HCl adsorbed on hydroxylated MgO(111), with 13.1 bridging OH per nm², coverage 1.09 per nm², intact; r2SCAN+rVV10 (remark: at best metastable, as a reacted form is lower in r2SCAN+rVV10); net Bader charge of the adsorbate: 0.00 e; adsorbate-induced shift of the vacuum level: -0.41 eV
CH3C(CH)NC(CH3)N* on Al/Ni-terminated NiAl(110); rev-vdW-DF2; net Bader charge of the adsorbate: -2.03 e; adsorption-induced work function shift Δφ for a surface area of 0.94 nm² per adsorbate: -1.03 eV; highest harmonic vibrational frequency of the adsorbate: 3046 cm-1
CH2CH adsorbed on Ru(0001); rev-vdW-DF2; net Bader charge of the adsorbate: -0.45 e; adsorption-induced work function shift Δφ for a surface area of 1.02 nm² per adsorbate: -0.33 eV; highest harmonic vibrational frequency of the adsorbate: 3075 cm-1
TiF4 adsorbed on the α-cristobalite SiO2 (101) surface with 2.4 OSiMe3 nm⁻² and 2.4 OH nm⁻², molecularly adsorbed at 0.61 per nm²; r2SCAN+rVV10 (remark: distant slab atoms move, so it may depend on the cell's size; one of several forms of this termination); net Bader charge of the adsorbate: -0.08 e; adsorbate-induced shift of the vacuum level: 0.34 eV
clean NiSi(010) with adsorbed SiF4, face indexed in Pnma with b the shortest axis, molecularly adsorbed at 0.89 per nm²; r2SCAN+rVV10 (remark: the thin slab distorts; the surface is metastable, as it has a lower form; at best metastable, as a reacted form is lower in r2SCAN+rVV10); net Bader charge of the adsorbate: -0.06 e; change in work function on adsorption (ΔΦ): -0.08 eV
CH2OH adsorbed on Rh(111) precovered with 3.0 CH2CHCH2 per nm², 1.01 nm² cell; rev-vdW-DF2; net Bader charge of the adsorbate: -0.14 e; ΔΦ_ads: -0.04 eV; highest harmonic vibrational frequency of the adsorbate: 3492 cm-1
Rh(CH2CHCH2) adsorbed on Si-terminated MnP-type RhSi(011) (axes b < a < c); rev-vdW-DF2; net Bader charge of the adsorbate: -0.38 e; adsorption-induced work function shift Δφ for a surface area of 1.58 nm² per adsorbate: -0.26 eV; highest harmonic vibrational frequency of the adsorbate: 3120 cm-1
RuCp2 adsorbed on Si(111), with one Cl on each top Si atom, molecularly adsorbed at 0.87 per nm²; r2SCAN+rVV10 (remark: the gap nearly closes, so it's sensitive to the cell and method); net Bader charge of the adsorbate: 0.03 e; adsorbate-induced shift of the vacuum level: -0.11 eV